Simulation summary

When the reaction Ni(acac)2* → Ni(CH3C(O)CC(CH3)O)(acac)* + H* on Al/Ni-terminated NiAl(110) (acac: acetylacetonate) is calculated with harmonic transition-state theory on optB88-vdW//rev-vdW-DF2 (remark: the same calculation in rev-vdW-DF2 missed its lab check on barriers; a much lower path may exist), the log10 kf(200 °C) in s⁻¹ is -8.2, the log10 kf(300 °C) in s⁻¹ is -4.9, the log10 kf(400 °C) in s⁻¹ is -2.5, the lg(k_rev/s⁻¹) at 300 °C, site-normalised, unit coverages is -11.4 and the log10 γ at 300 °C, γ = reaction probability per gas-surface collision is -4.9.
We ran rev-vdW-DF2 on r2SCAN+rVV10 geometries on single aluminum adatom on suspended monolayer WS2 (1H polytype) without defects (remark: the same calculation in r2SCAN+rVV10 missed its lab check) and found that its binding energy at the most stable site, relative to the free atom (positive = bound) is 1.04 eV and its transition-state energy for penetration relative to the free atom is 3.51 eV.
When thermally driven atomic layer deposition of RhSi on RhSi(011) (MnP prototype, b < a < c, Si termination) with the Rh(CH2CHCH2)(CO)2 half-cycle followed by the Si3H8 half-cycle (doses: 10 Pa for 2 s then 100 Pa for 10 s, with 5 s purges) is calculated with a mean-field microkinetic model on RPBE//rev-vdW-DF2 (worse than guessing on published processes) (remark: this model missed its lab check; growth from the precursor alone may be false; the model has no sink for the precursor's carbon, so any that stays limits growth; unlimited, CVD-like growth from an endless supply of gas, off the film's composition, with solid C favoured), the net Rh growth per cycle at 300 °C is 8.2 atoms/nm², the net Si growth per cycle at 300 °C is 0.62 atoms/nm², the net Rh growth per cycle at 400 °C is 310 atoms/nm² and the net Si growth per cycle at 400 °C is 1.2 atoms/nm².
When the reaction [C6H13S]* + Mo(CO)6 → [C6H13S]Mo(CO)5* + CO at a full inhibitor layer of hexanethiol (bound by HexSH → C6H13S* + ½ H2; 6.1 per nm²) on bare W(110) (1.48 nm² cell, gas at 10 Pa) is calculated with transition-state theory on r2SCAN+rVV10 (remark: not checked against measurements; a higher saddle may lie on the way; from a constrained structure, not a true saddle; the top may be a constrained point on the way into the layer; with estimated vibrations), the Arrhenius activation energy of the surface reaction starting from the adsorbed state at 250 °C is 2.03 eV, the log10 A (s⁻¹), reaction from the adsorbed state, 250 °C is 10.0, the log10 of the forward rate constant from the adsorbed state (s⁻¹) at 250 °C is -9.6, the lg(k_rev/s⁻¹), T = 250 °C is 7.8 and the base-10 logarithm of the reactive sticking coefficient, 250 °C is -24.4.
When an In atom (bonded to 6 O; 2.90 Å from the defect) (the lower in coupling of 2 such) at interstitial H (charge -1; as a hydroxyl; nearest metals In at 2.9 Å, In at 2.9 Å, In at 2.9 Å, In at 3.0 Å and In at 3.0 Å) in amorphous In2O3 is calculated with LAK on r2SCAN geometries (remark: such values missed their lab check, which had only other elements; a learned potential made the glass; it may ionize in a larger cell; metals trap two of the electrons, and in HSE06 such forms are almost never as stable as charge +1; includes a lasting rearrangement of the glass), the ¹¹⁵In C_Q is -193 MHz.
We ran HSE06 on Zn at a substitutional site in Si (charge -1, spin 1/2, about Cs symmetry, nucleus: Si with 3 Si at 2.34 to 2.35 Å and 1 Zn at 2.50 Å, with the most spin) (remark: the isotropic part lacks core polarization) and found that its smallest-magnitude principal value of the ²⁹Si hyperfine tensor is -91.7 MHz, its ²⁹Si principal hyperfine coupling constant (intermediate in magnitude) is -92.1 MHz and its largest-magnitude principal value of the ²⁹Si hyperfine tensor is -214 MHz.
We ran rev-vdW-DF2 on the reaction Sc(Cp)* → Sc* + (Cp)* on Sc/Si-terminated ScSi(010) (axes c < a < b) (remark: this method missed its lab check; the program warned about an electronic state; DFT didn't follow the whole path) and found that its transition-state energy relative to the adsorbed reactant is 1.19 eV.
When gaseous Pd(C10H5F7NO)2 (C10H5F7NO has SMILES [O-]C(=Cc1ccccn1)C(F)(F)C(F)(F)C(F)(F)F) (from the crystal with space group P21/c, 2 formula units per primitive cell) is calculated with rev-vdW-DF2, the electric dipole moment is 1.95 D, the average length of the Pd–O bonds is 1.991 Å and the average length of the Pd–N bonds is 2.050 Å.
We ran transition-state theory on ωB97M-V//r2SCAN+rVV10 on the reaction [C5H7O2]* + Ru(EtCp)(NC4H4) → EtCp* + [C5H7O2]Ru(NC4H4) (Ru(EtCp)(NC4H4) = (ethylcyclopentadienyl)(pyrrolyl)ruthenium) at a full inhibitor layer of acetylacetone (enol) (bound by Hacac + NH2* → C5H7O2* + NH3; 3.4 per nm²), less one molecule per cell, on NH2/NH-terminated amorphous Si3N4 (4.3 NH2/nm², 4.3 NH/nm²) (10 Pa gas pressure, 1.16 nm² cell) (remark: not checked against measurements; from a constrained structure, not a true saddle; its edge-sharing tetrahedra may be unusually reactive; one patch of a glass that a learned potential made; the slab has a lower form; with estimated vibrations) and found that its log10 of the forward rate constant from the adsorbed state (s⁻¹) at 250 °C is -51.7.
When a Zn atom (bonded to 3 O; to 4 O without the defect; 1.73 Å from the defect) at an O vacancy (charge 0; the missing O was bonded to 4 Zn; nearest metals Zn at 1.6 Å, Zn at 1.7 Å, Zn at 1.7 Å, Zn at 1.9 Å and Zn at 3.7 Å) in amorphous Ga-Zn oxide (Ga:Zn = 1:5) is calculated with r2SCAN (remark: not checked against measurements; a learned potential made the glass; with the core hole its sign may differ), the initial-state Zn 1s core-level shift (CLS) from the mean Zn binding energy in the defect-free film is 1.05 eV and the defect-induced initial-state shift in the Zn 1s binding energy of the same atom is 0.88 eV.
When the gas-phase ion-pair formation e⁻ + MoCpH2 → MoCpH⁺ + H⁻ + e⁻ is calculated with CCSD(T)//ωB97X-D3(BJ) (remark: not checked against measurements), the thermochemical onset at 0 K is 8.43 eV.
We ran r2SCAN-D4/SMD//B3LYP-D4 on the aqueous cleavage of the Si-N bond of Si(NHSiH3)3-NH2 (a cluster model of silicon nitride) by HF2⁻ (3 further explicit waters, etchant at 1 mol/L, associative path) (remark: this method missed its lab check) and found that its free energy of the pre-reaction complex with respect to the isolated reactants at 25 °C is 8.3 kJ mol⁻¹, its activation free energy from the separated reactants to the first transition state (Si–F bond formation) at 25 °C is 27.9 kJ mol⁻¹, its relative Gibbs energy of the intermediate adduct (25 °C, separated reactants taken as zero) is -40.2 kJ mol⁻¹, its free energy of the second transition state (Si–N bond breaking) relative to the isolated reactants at 25 °C is -10.3 kJ mol⁻¹ and its free energy of the product complex with respect to the isolated reactants at 25 °C is -58.7 kJ mol⁻¹.